Q: What does r2SCAN give for Ba3SbO6 in P21/c?
A: The electronic density of states N(EF) with SO coupling is 0.34 per eV per atom.